Task: estimate the DFT-PBEsol result for zb-AlN:Y with Y on 16.7% of cation sites (fully relaxed, single Al<sub>40</sub>Y<sub>8</sub>N<sub>48</sub> SQS) (remark: not checked against measurements).
Answer: relative energy with respect to the wurtzite phase 42.8 meV per formula unit

Task: estimate the HSE06 on r2SCAN geometries result for an In atom (neighbours O at 2.10, 2.10, 2.12 and 2.13 Å; nearest metal Zn at 2.77 Å; 2.32 Å from the defect) with the most spin in its sphere at an O vacancy holding one H (charge 0; as H on metal; the missing O was bonded to 2 In and 1 Zn; nearest metals Zn at 1.8 Å, In at 2.2 Å, In at 2.3 Å, Zn at 2.9 Å and Ga at 3.5 Å) in a-InGaZnO (In:Ga:Zn = 2:1:2) (remark: not checked against measurements; a learned potential made the glass; it may ionize in a larger cell; this method's Ga and In couplings were 30 to 70% too small in two measured radicals; the isotropic part lacks core polarization; this form is never the stable one in HSE06).
Answer: A<sub>iso</sub>(¹¹⁵In) 2523 MHz, ¹¹⁵In hyperfine coupling tensor principal component (smallest in magnitude) 2447 MHz, principal ¹¹⁵In hyperfine coupling constant of intermediate magnitude 2453 MHz and A<sub>max</sub>(¹¹⁵In) (hyperfine principal value of largest magnitude) 2668 MHz

Task: estimate the r2SCAN+rVV10 result for one Re atom on a free-standing 1H-MoSe<sub>2</sub> sheet with an O impurity on one Se site of the upper surface (transition state for permeation through the layer).
Answer: height above the mid-plane of the sheet 1.90 Å, net atomic charge of Re from Bader analysis 0.65 e, atomic moment of rhenium by Hirshfeld analysis 0.36 μB, N↑ − N↓ 1 μB, minimum Re–O separation 2.06 Å and minimum Re–Mo separation 2.20 Å

Task: estimate the DD-r2SCAN result for a defect pair of nitrogen on a lattice site and carbon on a lattice site (N<sub>Si</sub>–C<sub>Si</sub>) in diamond cubic silicon (total magnetic moment 1 μB for q = 0 and 0 μB for q = -1).
Answer: (0/-) thermodynamic transition level above the valence band edge 0.58 eV and (0/-) thermodynamic transition level below the conduction band edge 0.57 eV

Q: What does optB88-vdW//rev-vdW-DF2 give for CH<sub>3</sub>OH* → CH<sub>3</sub>O* + H* on Ru(10-15) with 2.4 nm⁻² of preadsorbed N,N'-dimethylacetamidinate (1.69 nm² cell, Me-amd: N,N'-dimethylacetamidinate) (remark: the same calculation in rev-vdW-DF2 missed its lab check on clean surfaces' barriers; the clean surface's cell may differ in width)?
A: The E<sub>TS</sub>(covered) − E<sub>TS</sub>(clean), both relative to the gas phase is 0.47 eV.

Task: estimate the DFT-HSE06 result for a tin-on-indium substitution (Sn<sub>In</sub>) in ordered In<sub>0.25</sub>Al<sub>0.75</sub>As (space group P-43m) (ordered alloy) (remark: a charge may not be stable; this method missed its lab check).
Answer: (+/0) thermodynamic transition level above the valence band edge 2.02 eV, (+/0) thermodynamic transition level below the conduction band edge 0.13 eV, (0/-) thermodynamic transition level above the valence band edge 2.08 eV and (0/-) thermodynamic transition level below the conduction band edge 0.07 eV

Task: estimate the binary-encounter-Bethe (BEB) theory on G0W0 levels//ωB97X-D3(BJ) result for gaseous Si(CH2Ph)F3 (name: (benzyl)trifluorosilane) (remark: not checked against measurements).
Answer: electron-impact ionisation rate coefficient for Maxwellian electrons at kT = 2 eV 4.8e-16 m³/s, electron-impact ionisation rate coefficient for Maxwellian electrons at kT = 3 eV 3.7e-15 m³/s, electron-impact ionisation rate coefficient for Maxwellian electrons at kT = 5 eV 2.4e-14 m³/s and electron-impact ionisation rate coefficient for Maxwellian electrons at kT = 10 eV 1.3e-13 m³/s

Task: estimate the DD-PBE0 on HSE06 geometries result for an antimony-on-gallium substitution (Sb<sub>Ga</sub>) in beta-gallium oxide (charge +1, spin 1/2, on the Ga site with 6 O at a mean 2.00 Å, about Cs symmetry, nucleus: O with 3 Ga at 1.89 to 2.12 Å and 1 Sb at 2.17 Å, 2.17 Å from the atom with the most spin, mean of 2 alike) (remark: this charge is never the stable one).
Answer: ¹⁷O isotropic hyperfine coupling constant -99.3 MHz, ¹⁷O dipolar hyperfine coupling T (A∥ = a<sub>iso</sub> + 2T) -14.3 MHz, ¹⁷O quadrupole coupling constant -2.17 MHz and Voronoi spin population of the atom 0.091 electrons